First-principles data

Within DFT-r2SCAN, tetragonal Ni5Sc4Zr [P4/mmm] is found to have a density of 5.920 g/cm³, a mean distance to the nearest neighbour of 2.723 Å, a lattice constant a of 3.151 Å, a lattice constant c of 15.95 Å and a mean distance from the Zr site to its 8 nearest neighbours of 2.705 Å.

tetragonal NiRu3 [I4/mmm] (P = 2 GPa) was studied in DFT-PBEsol, where its density equals 11.92 g/cm³, its mean distance to the nearest neighbour equals 2.586 Å and its mean distance from the Ru site to its first shell of neighbours equals 2.727 Å.

Within DFT-HSE06, trigonal Al3Mg3O14Si2Ta [P321] is found to have a density of 4.192 g/cm³, a mean distance to the nearest neighbour of 1.758 Å, a lattice constant a of 7.691 Å, a lattice constant c of 4.755 Å and a mean distance from the Mg site to its 8 nearest neighbours of 2.402 Å.

tetragonal BiMnNi2 [P4/mmm] was studied in DFT-r2SCAN, where its density equals 10.56 g/cm³, its mean distance to the nearest neighbour equals 2.721 Å, its lattice constant a equals 4.084 Å, its lattice constant c equals 3.595 Å and its mean distance from the Bi site to its 12 nearest neighbours equals 2.776 Å.